When Ba2Cu3AgO4 (space group C2/m) (+2% uniaxial strain along [010], other dimensions held) is calculated with HSE06, the calculated smallest direct gap is 2.818 eV. When ordered Ca$_{0.25}$Sr$_{0.75}$S (space group P4/mmm) is calculated with evGW@r2SCAN, the calculated smallest direct gap is 4.876 eV. We ran HSE06 on SrMg2Se3 (space group Immm) (on the lattice of CaMg2Se3) and found that its calculated smallest direct gap is 2.991 eV. We ran HSE06 on Pb$_{2}$S$_{3}$TeZn$_{2}$ (space group Pm) and found that its calculated smallest direct gap is 2.466 eV.